DFT results

According to r2SCAN+rVV10, an unsupported 8-cation-layer (001) slab cleaved from ferroelectric o-ZrO2 (Pca21) (c-axis polarization, per 27 Å² cell: 1 extra F⁻ on the positive side, 1 F in place of O on the negative side) (remark: not checked against measurements) has an interlayer relaxation between cation layers 1 and 2 relative to the bulk (numbered from the positive polar surface) of -5.3 %, an interlayer relaxation between cation layers 2 and 3 relative to the bulk (numbered from the positive polar surface) of -0.9 %, an interlayer relaxation between cation layers 3 and 4 relative to the bulk (numbered from the positive polar surface) of -0.5 %, an interlayer relaxation between cation layers 4 and 5 relative to the bulk (numbered from the positive polar surface) of -0.2 %, an interlayer relaxation between cation layers 5 and 6 relative to the bulk (numbered from the positive polar surface) of -0.2 % and an interlayer relaxation between cation layers 6 and 7 relative to the bulk (numbered from the positive polar surface) of 0.5 %. At the PBE0-D3(BJ) level, the gas-phase reaction BH2(NEtMe) → BH2(NHMe) + C2H4 (remark: not checked against measurements) shows a ΔH_rxn at 298 K of 93.9 kJ mol⁻¹ and a reaction entropy at 298 K and 1 bar of 156 J/(mol K). At the CCSD(T)//PBE0-D3(BJ) level, the gas-phase reaction SbH2(NiPr2) → SbH + HNiPr2 (remark: not checked against measurements) shows a ΔH_rxn at 298 K of 62.3 kJ mol⁻¹. At the HSE06 on r2SCAN geometries level, an O atom (bonded to 2 In and 1 Zn; 1.97 Å from the defect) at interstitial H (charge -1; as a hydroxyl; nearest metals Zn at 2.3 Å, Zn at 2.6 Å, In at 2.9 Å, In at 3.0 Å and In at 3.3 Å) in low-density non-crystalline InGaZnO4 (mass density 5.24 g/cm³) (remark: such values missed their lab check; a learned potential made the glass; metals trap two of the electrons, and in HSE06 such forms are almost never as stable as charge +1) shows a ¹⁷O quadrupolar coupling constant C_Q of 3.20 MHz.